Calculated properties

r2SCAN predicts that orthorhombic intermetallic MnPt8 (Immm) has a formation enthalpy of -0.22 eV per atom.